DFT results

Calculations on Mg4Te3Se (Pm-3m) with HSE06 hybrid DFT (remark: doubtful: it includes the strain energy of another functional's geometry) yield a mixing energy relative to MgSe and MgTe in the Fm-3m structure of 38.95 meV/atom.
With PBEsol0, we obtain for Mg2TeSe (P4/mmm) (remark: doubtful: it includes the strain energy of another functional's geometry) a mixing energy relative to MgSe and MgTe in the Fm-3m structure of 57.96 meV/atom.
Calculations on Mg4TeSe3 (Pm-3m) with BLYP+D3(BJ) yield a mixing energy relative to MgSe and MgTe in the Fm-3m structure of 45.21 meV/atom.